DFT results

Sc6WO12 (space group R-3) by GLLB-SC → calculated ΔEg (smallest vertical gap minus band gap, GLLB-SC) 0.13 eV
RbTl₃O₂F₄ (space group Pmc2₁, orthorhombic) by GLLB-SC → calculated ΔEg (smallest vertical gap minus band gap, GLLB-SC) 0.54 eV